Calculated properties

r2SCAN meta-GGA run on CsSe2Tl3(201) (C2/m, no. 12) finished: surface energy σ = 0.13 J/m2
r2SCAN meta-GGA run on Ge2LiN3(110) (Cmc2_1, no. 36) finished: surface energy σ = 1.52 J/m2
r2SCAN meta-GGA run on CTa2Zr (Cmmm, no. 65), helium interstitial finished: binding energy for single-He insertion = -2.59 eV, relaxation volume of one He interstitial = 3.2 Å^3, change in total cell magnetisation on addition of one helium atom = 0.00 μB
r2SCAN+rVV10 run on SrYCuTe3 (Cmcm) finished: theoretical band gap = 0.85 eV
r2SCAN meta-GGA run on BaO6Ta2 (P-31m, no. 162) finished: volume per atom = 15.7 Å^3/atom
r2SCAN, against HSE06's band edges run on O4SiZn2-IV, copper on the silicon site finished: donor ionization energy ΔED from the conduction band edge = 3.70 eV, EA − EV = 2.07 eV, deepest defect level measured from the nearest band edge = 2.07 eV
r2SCAN, against HSE06's band edges run on Be2Si2As3P (C2), Cr on Si's site finished: EA − EV = 0.95 eV, deepest defect level measured from the nearest band edge = 0.66 eV, defect PL peak position = 0.78 eV, classical barrier for nonradiative carrier capture = 0.89 eV
r2SCANh run on N16OsTi7Zn8 (P1, no. 1) finished: density ρ = 5.56 g/cm^3, decomposition energy (negative if stable) = 84 meV/atom
HSE06 hybrid DFT run on Lu2Mn2O7 (Fd-3m, no. 227) finished: theoretical band gap = 2.83 eV
the study of a defect (r2SCAN, against HSE06's band edges, with one trapped carrier's self-interaction removed) run on CaO4Y2 (Fd-3m, no. 227), sodium on the yttrium site finished: ΔEf of the defect at midgap under optimal growth conditions for its formation = 0.23 eV
the filling of voids (a learned potential's choice of filling) run on K3U4O12 (Im-3m) finished: number of Li atoms inserted per formula unit = 1
the study of a defect in DD-RSH-CAM (in r2SCAN's lattice) run on ScGa3N4 (Cm), interstitial Cu finished: distance of the deepest charge transition level from the closer band edge, calculated with DD-RSH-CAM = 1.44 eV
r2SCAN+rVV10 run on CoSSb(100) (P2_13, no. 198) finished: electron affinity Eea calculated with a semilocal XC functional = 4.44 eV, ionisation potential from a semi-local functional = 5.25 eV
r2SCAN+U run on O6Sn3W(001) (C2/c, no. 15) finished: ionization energy = 6.19 eV
HSE06 hybrid DFT run on Ag3RbTe2 (C2/m, no. 12) finished: theoretical band gap = 0.95 eV
r2SCAN meta-GGA run on NbMo (Fd-3m) finished: volume per atom = 16.6 Å^3/atom
the study of adsorption in HSE06 (starting from r2SCAN's structures) run on Mo2Ti2V(11-20) (R-3m, no. 166) finished: ΔE_H* (HSE06) = -1.17 eV, ΔE_N* (HSE06) = -2.43 eV, hydrogen adsorption energy minus nitrogen adsorption energy with the HSE06 hybrid functional = 1.26 eV
r2SCAN meta-GGA run on La2Rh4Sb3 (Cmce, no. 64) finished: volume per atom = 20.6 Å^3/atom
DFT (PBEsol) run on Ti5Si4 (Pnma), (120) surface finished: surface energy σ = 2.26 J/m2
r2SCAN+rVV10 run on BaGeHgTe4 (Ama2, no. 40) finished: formation enthalpy = -0.69 eV per atom
HSE06 hybrid DFT run on F64GeH16Na16Pt7 (C2/m, no. 12) finished: theoretical E_gap with SO coupling = 4.59 eV
HSE06 hybrid DFT run on AgInTeS (Cc) finished: theoretical lowest direct bandgap = 1.15 eV, theoretical E_gap with SO coupling = 1.07 eV, density ρ = 5.45 g/cm^3, decomposition energy (negative if stable) = 22 meV/atom
r2SCAN meta-GGA run on As3GePd4 (Pm, no. 6) finished: bulk modulus B0 = 119 GPa
r2SCAN meta-GGA run on Hf27N54TaZr26 (P-1, no. 2) finished: formation enthalpy = -1.90 eV per atom
r2SCAN meta-GGA run on N2TiZr(110) (P4/mmm, no. 123) (remark: on (110), N next to Zr, H to N and Zr) finished: r2SCAN NH3* dissociation barrier = 0.81 eV, energy of the NH3 dissociation transition state with the r2SCAN functional = -0.039 eV
r2SCAN meta-GGA run on Mn5Pd15B (P4/mmm) finished: density ρ = 10.11 g/cm^3, decomposition energy (negative if stable) = 45 meV/atom, cohesive energy = 4.35 eV per atom, DOS at the Fermi level = 0.62 per eV per atom
r2SCAN+rVV10 run on Bi4Sb3Te(001) (Pm, no. 6) finished: surface energy σ = 0.36 J/m2
r2SCAN meta-GGA run on C2Hf2Nb (C2/c, no. 15), boron interstitial finished: binding energy for single-B insertion = 1.37 eV, relaxation volume of one B interstitial = 2.6 Å^3, change in total cell magnetisation on addition of one boron atom = 0.00 μB
r2SCAN+rVV10, against HSE06's band edges run on In2SSn (I-42d, no. 122), hydrogen interstitial finished: formation energy of interstitial H⁺ with the Fermi level at the valence band maximum = 0.92 eV
r2SCAN meta-GGA run on Si4Ta3 (I4/mmm, no. 139) finished: bulk modulus B0 = 192 GPa
r2SCAN meta-GGA run on Gd3Ru2In4 (P-6) (remark: the magnetic order is undecided) finished: net spin moment = 2.50 μB per atom
r2SCAN meta-GGA run on BeO3Zn2(100) (Cmc2_1, no. 36) finished: surface energy σ = 1.24 J/m2